DFT results

* monoclinic Rb4P2Se9 [C2/c, #15]: r2SCAN's bands fitted to HSE06's (with spin-orbit coupling) HSE06+SOC band gap of the bands used 2.37 eV